Task: estimate the PET-OMat-S (machine-learned potential) result for the sodium silver indium telluride NaAgIn2Te4 (I-42m).
Answer: elastic constant C44 10.13 GPa, Poisson's ratio (Hill average) 0.356, longitudinal speed of sound in a polycrystal 2.873 km/s, transverse speed of sound in a polycrystal 1.358 km/s and elastic Debye temperature 136.4 K